Simulation summary

According to HSE06, tetragonal ZnNaAs (space group P4/nmm, no. 129) has a formation enthalpy of -0.51 eV/atom.

According to r²SCAN, rhombohedral Ga2Pt3 (space group R-3m, no. 166) has a formation enthalpy of -0.62 eV/atom.

At the r²SCAN level, cubic Y3CaCO3 (space group Pm-3m, no. 221) shows a formation enthalpy of -2.59 eV/atom.

According to r²SCAN+U, cubic CoCs3O4 (space group P2_13, no. 198) has a formation enthalpy of -1.31 eV/atom.

According to r²SCAN+rVV10, LiZnPSe4 (space group I-4) has a formation enthalpy of -0.60 eV/atom.

At the r²SCAN level, tetragonal W2PrSi2C (space group P4/mmm, no. 123) shows a formation enthalpy of -0.39 eV/atom.

At the r²SCAN level, monoclinic CuGe2P3 (space group Cc, no. 9) shows a formation enthalpy of -0.14 eV/atom.

According to HSE06, orthorhombic VCu3O4 (space group Pmn2_1, no. 31) has a formation enthalpy of -1.29 eV/atom.

According to r²SCAN, monoclinic SnPd3O8 (space group P2/m, no. 10) has a formation enthalpy of -0.76 eV/atom.

At the HSE06 level, orthorhombic HfPbO4 (space group P2_12_12, no. 18) shows a formation enthalpy of -2.16 eV/atom.

At the PBEsol level, hexagonal ZnTa2C (space group P6_3/mmc, no. 194) shows a formation enthalpy of -0.44 eV/atom.

According to r²SCAN, trigonal In4RaSe7 (space group P3_1, no. 144) has a formation enthalpy of -0.98 eV/atom.

At the r²SCAN level, cubic FeLiSi2 (space group Fm-3m, no. 225) shows a formation enthalpy of -0.09 eV/atom.

According to r²SCAN+U, orthorhombic Cu2La2O5 (space group Pbam, no. 55) has a formation enthalpy of -2.44 eV/atom.

At the HSE06 level, monoclinic TiZr3Pb4O12 (space group Pm, no. 6) shows a formation enthalpy of -2.49 eV/atom.

According to r²SCAN, hexagonal ZnNi3N (space group P6_3/mmc, no. 194) has a formation enthalpy of -0.09 eV/atom.

According to r²SCAN, tetragonal Cu2O3 (space group I-4m2, no. 119) has a formation enthalpy of -0.25 eV/atom.

According to HSE06, Al2SiO5 (space group Pnnm) has a formation enthalpy of -3.07 eV/atom. Measurements on Al2SiO5 (Pnnm) find a formation enthalpy of -3.3558 eV/atom (andalusite, 298 K).

According to HSE06+D3, rhombohedral Bi2PbSe4 (space group R-3m, no. 166) has a formation enthalpy of -0.47 eV/atom.

At the HSE06 level, rhombohedral Sn2ZnSrO6 (space group R3, no. 146) shows a formation enthalpy of -1.88 eV/atom.

At the r²SCAN level, tetragonal TiGeAs (space group P4/nmm, no. 129) shows a formation enthalpy of -0.58 eV/atom.

At the r²SCAN level, tetragonal Zn4RuPr2 (space group P4/nmm, no. 129) shows a formation enthalpy of -0.36 eV/atom.

At the r²SCAN level, Al2TiO5 (space group Pnnm) shows a formation enthalpy of -3.26 eV/atom. Experimentally, Al2TiO5 (Cmcm) has a formation enthalpy of -2625.5 kJ/mol (298 K).

At the r²SCAN+rVV10 level, monoclinic Cd4SbP3 (space group P2_1, no. 4) shows a formation enthalpy of -0.09 eV/atom.